{"formula": "argutite (GeO2)", "case": "Cu-on-Ge substitution (Cu_Ge), charge -2, spin 1/2, about C2h symmetry, nucleus: Ge with 6 O at 1.80 to 1.93 Å, 2.83 Å from the atom with the most spin, mean of 2 alike", "xc": "HSE", "germanium-73 quadrupole coupling constant (QCC) [MHz]": -30.3, "EFG asymmetry parameter η": 0.15, "local spin population from Voronoi analysis [electrons]": 0.000, "net s-electron spin within the atom's projector augmented-wave sphere [electrons]": -0.001}